First-principles data

When substitutional strontium on the gallium site in wurtzite gallium(III) nitride (charge +1, spin 1, about Cs symmetry, nucleus: Ga with 4 N at 1.92 to 1.96 Å, 1.96 Å from the atom with the most spin, mean of 2 alike) is calculated with r2SCAN on HSE06 geometries (remark: the isotropic part lacks core polarization; in a test radical the isotropic part was over 25% off the all-electron value), the A_iso(⁶⁹Ga) is -43.8 MHz and the ⁶⁹Ga anisotropic hyperfine parameter b (A∥ = a + 2b) is 1.08 MHz.

We ran r2SCAN on HSE06 geometries on Ir on Ga's site in zinc-blende GaAs (F-43m) (charge +1, spin 1/2, about C3v symmetry, nucleus: Ga with 4 As at 2.45 to 2.46 Å, 7.02 Å from the atom with the most spin, mean of 3 alike) (remark: sensitive to the k-mesh; rough, as it's sensitive to the k-mesh; the isotropic part lacks core polarization; in a test radical the isotropic part was over 25% off the all-electron value) and found that its A_iso(⁶⁹Ga) is 21.9 MHz and its ⁶⁹Ga anisotropic hyperfine parameter b (A∥ = a + 2b) is 1.04 MHz.

We ran r2SCAN on HSE06 geometries on substitutional gold on the gallium site in zinc-blende gallium(III) phosphide (charge -1, spin 1/2, about Cs symmetry, nucleus: Ga with 4 P at 2.32 to 2.37 Å, 5.95 Å from the atom with the most spin) (remark: the isotropic part lacks core polarization; in a test radical the isotropic part was over 25% off the all-electron value) and found that its A_iso(⁶⁹Ga) is 38.6 MHz and its ⁶⁹Ga anisotropic hyperfine parameter b (A∥ = a + 2b) is 4.33 MHz.

We ran PBEsol on HSE06 geometries on substitutional aluminum on the gallium site paired with substitutional calcium on the gallium site in beta-gallium(III) oxide (C2/m, #12) (charge +1, spin 1, on the Ga site with 6 O at a mean 2.00 Å and the Ga site with 6 O at a mean 2.00 Å, about C1 symmetry, nucleus: Ga with 6 O at 1.93 to 2.07 Å, 2.07 Å from the atom with the most spin) (remark: the isotropic part lacks core polarization) and found that its A_iso(⁶⁹Ga) is -19.8 MHz and its ⁶⁹Ga anisotropic hyperfine parameter b (A∥ = a + 2b) is -0.17 MHz.